Calculated properties

thermal Rh ALD on Rh(211) with [Rh(hfac)(CO)2] as precursor and N2H4 as co-reactant, doses: 10 Pa for 2 s then 100 Pa for 10 s, with 5 s purges, hfac: hexafluoroacetylacetonate / a mean-field microkinetic model on optB88-vdW//rev-vdW-DF2 (worse than guessing on published processes) (remark: this model missed its lab check; every site acts as a step edge in the model; the precursor already loosens a ligand as it lands; the model has no sink for the precursor's carbon, so any that stays limits growth; self-limited growth, with solid C favoured) / net GPC (Rh, 200 °C): 1.2 atoms/nm² / net GPC (Rh, 300 °C): 2.5 atoms/nm²
RhSi deposition by thermal ALD on (011)-oriented, silicon-terminated RhSi (isostructural with MnP, b < a < c) exposed to [RhCl(CO)2]2 and then SiH2I2 in each cycle, doses: 10 Pa for 2 s then 100 Pa for 10 s, with 5 s purges / a mean-field microkinetic model on r²SCAN+rVV10//rev-vdW-DF2 (worse than guessing on published processes) (remark: this model missed its lab check; growth from the precursor alone may be false; the model has no sink for the precursor's carbon, so any that stays limits growth; some by-products' volatility is assumed; saturation is unsure, as dense layers rebuild the surface; no growth of RhSi; that may be false, as this functional puts deposition too far uphill) / net GPC (Rh, 200 °C): 0.0097 atoms/nm²